## bare buckled-dimer Si(100), p(2×2) cell, following fluorine adsorption to 5.1 × 10¹⁴ cm⁻², removal of one surface atom as SiF2(g), 1.18 nm² surface cell
HSE06//r2SCAN+rVV10 results
remark: not checked against measurements; an upper bound
lowest-energy removal cost among the sites examined, any ligands taken off the surface: 4.60 eV